Computed values

PBEsol run on ordered Mg0.5Cd0.5Se (space group I-42d) finished: average volume per atom = 27 A^3/atom